FeBiCa2O6 (C2/m) by r²SCAN+U → quadrupole coupling size (Bi) 43.3 MHz, highest NQR line (Bi) 6.83 MHz, field gradient Vzz (Fe) 1.64 ×10²¹ V/m², field gradient's asymmetry (Fe) 0.56